Calculations on HfSiO4 (#65) (ε_biax = +2.4% in the (100) plane, all other strains zero) with HSE06@PBE yield a computed direct gap Eg,dir of 3.692 eV. With DFT-PBEsol, we obtain for ordered Hf0.5Ti0.5Ge (#38) ((001) biaxial strain, ε = +1%) an a-axis length of 7.535 Å, a lattice constant b of 3.837 Å, a c lattice constant of 4.716 Å, a ρ of 9.052 g/cm^3, a ⟨dNN⟩ of 2.659 Å and a minimum distance from Ti to its nearest neighbors of 2.627 Å. Calculations on cubic CsPbBr3 (Pm-3m) (+1.5% biaxial strain in the (111) plane) with DFT-PBEsol (remark: without LO-TO splitting) yield a top zone-centre optical mode of 99 cm⁻¹. With DFT-PBE, we obtain for CdMgZn2Se4 (#111) ((110) biaxial strain, ε = +2.4%) (remark: doubtful) a direction-averaged optical dielectric constant of 6.819 and an isotropically averaged refractive index n(λ → ∞) of 2.611.